1. orthorhombic MnCoNi$_2$ (Pmmm), (001) in-plane biaxial strain of -1.6%: PW91 (remark: not the ground state) magnetic moment 1.32 μB per atom
2. monoclinic CrPdOSe (Pm): r²SCAN magnetic moment 0.00 μB per atom
3. La3FeSnO8 (Cmcm): PBE+U magnetic moment 0.39 μB per atom
4. cubic TiAl$_3$N$_4$ (P$\bar{4}$3m): rVV10 magnetic moment 0.09 μB per atom